Simulation summary

[DFT-PBEsol] tetragonal PtCd3 in I4/mmm: bulk modulus = 117 GPa